DFT results

| compound | system | functional | remark | segregation energy from the film's middle (negative if favorable) [eV per Sc] |
|---|---|---|---|---|
| substrate-free HfO₂ film with a thickness of 6 cation layers, cut parallel to the (001) plane of the polar Pca21 crystal | polar axis c, 1×2 cell, with 2 × (OH⁻ added on the positive face and H⁺ added on the negative face), doped with 2 Sc for Hf and 1 O vacancy per 52 Å² cell, dopants in the outermost cation layer at the polarization's positive face | r2SCAN+rVV10 | this method missed its lab check | -0.056 |